Formula	Space group	Case	Theory	Result
tetragonal Cl6InPuSn	P42nm	119Sn Mössbauer parameters	r²SCAN	isomer shift against CaSnO3 or SnO2 (Sn) 4.37 mm/s; quadrupole splitting (Sn) 0.18 mm/s; field gradient Vzz (Sn) -2.10 ×10²¹ V/m²; field gradient's asymmetry (Sn) 0.58
monoclinic ordered Zr0.5Ti0.5Br2	Cm	-	r2SCAN+U+rVV10 shifted to the HSE06 gap	refractive index at 589 nm (along b) 2.73; refractive index at 589 nm (perpendicular to the bc plane) 2.23; refractive index at 589 nm (along c) 3.29
orthorhombic S7Sn2Sr3	Pbam	-	r²SCAN	bulk modulus 46 GPa
orthorhombic ordered PtGa0.5Al1.5	Pmc21	-	r²SCAN	states at Fermi level with spin-orbit coupling 0.30 per eV per atom
monoclinic Ba3O12Pu4	C2/m	-	r2SCAN+U	magnetic moment 0.00 μB/atom
rhombohedral MnO6PdSr2	R-3	-	r2SCAN+U shifted to the HSE06 gap	calculated onset above band gap 0.16 eV; onset of direct absorption at 10 per μm 1.12 eV; direct absorption at 589 nm 50 per μm; efficiency of an ideal solar cell 0.5 μm thick by direct absorption 25.7 %
orthorhombic AsSb2SeSn4	Fmm2	119Sn Mössbauer parameters	r2SCAN+rVV10	mean isomer shift against CaSnO3 or SnO2 2.72 mm/s
ZrTa3Si2	Fmm2	-	r²SCAN	states at Fermi level with spin-orbit coupling 0.57 per eV per atom; cohesive energy with spin-orbit coupling 6.88 eV/atom